Simulation summary

At the DFT-r2SCAN level, NbCoSn (F-43m) shows a shear modulus G of 86 GPa and an elastic modulus (E) of 220 GPa. According to DFT-r2SCAN, MgGeTeO6 (P-31c) has a shear modulus G of 79 GPa and an elastic modulus (E) of 199 GPa. According to DFT-r2SCAN, Fe2Ir3 (I4/mmm) has a shear modulus G of 146 GPa and an elastic modulus (E) of 369 GPa. According to DFT-r2SCAN, ZrFe3Co3Ga6 (P-1) has a shear modulus G of 77 GPa and an elastic modulus (E) of 194 GPa. According to DFT-r2SCAN, Ag2CuPO4 (P1) has a shear modulus G of 22 GPa and an elastic modulus (E) of 60 GPa. According to DFT-r2SCAN, BaNd2Mn2O7 (I4/mmm) has a shear modulus G of 81 GPa and an elastic modulus (E) of 208 GPa. According to DFT-r2SCAN, LaCo3GeC (P6/mmm) has a shear modulus G of 77.6 GPa and an elastic modulus (E) of 200 GPa. According to r²SCAN+rVV10, AgHg2AlTe4 (I-42m) has a shear modulus G of 15 GPa and an elastic modulus (E) of 40 GPa. At the DFT-r2SCAN level, Ca2InN (Cmcm) shows a shear modulus G of 33 GPa and an elastic modulus (E) of 81 GPa. According to DFT-r2SCAN, ScAu2 (I4/mmm) has a shear modulus G of 52 GPa and an elastic modulus (E) of 137 GPa. According to DFT-r2SCAN, orthorhombic ErVO3 has a shear modulus G of 95 GPa and an elastic modulus (E) of 247 GPa. According to DFT-r2SCAN, LaNiSi (I41md) has a shear modulus G of 34 GPa and an elastic modulus (E) of 92 GPa. At the DFT-r2SCAN level, rock-salt cadmium selenide shows a shear modulus G of 34 GPa and an elastic modulus (E) of 88 GPa. In the lab, CdSe (P63mc) shows a shear modulus of 15.3 GPa and a Young's modulus of 50 GPa. At the DFT-r2SCAN level, K2HgSnS4 (I-42m) shows a shear modulus G of 14 GPa and an elastic modulus (E) of 36 GPa. According to DFT-r2SCAN, Pm5Cu6 (Cmmm) has a shear modulus G of 13.6 GPa and an elastic modulus (E) of 38 GPa. According to DFT-r2SCAN, Be2Si2AsP3 (C2) has a shear modulus G of 73 GPa and an elastic modulus (E) of 175 GPa. According to r²SCAN+U, Ba2MnTiO6 (R-3m) has a shear modulus G of 78 GPa and an elastic modulus (E) of 198 GPa. At the r²SCAN+U level, Co7O2(AsO6)(AsO4) (Imma) shows a shear modulus G of 63 GPa and an elastic modulus (E) of 167 GPa. At the r²SCAN+U level, Cu(IO3)2 (P21) shows a shear modulus G of 21 GPa and an elastic modulus (E) of 52 GPa. At the r²SCAN+U level, BaNi4O8 (R-3m) shows a shear modulus G of 46 GPa and an elastic modulus (E) of 119 GPa. At the DFT-r2SCAN level, Ti3Ir3Al2 (R3m) shows a shear modulus G of 117 GPa and an elastic modulus (E) of 296 GPa. According to r²SCAN+rVV10, SnSiTe3 (P-31m) has a shear modulus G of 12 GPa and an elastic modulus (E) of 32 GPa. At the DFT-r2SCAN level, Sr2LuRuO6 (P21/c) shows a shear modulus G of 79 GPa and an elastic modulus (E) of 202 GPa. According to r²SCAN+rVV10, K2HgGeTe4 (I-42m) has a shear modulus G of 12 GPa and an elastic modulus (E) of 30 GPa.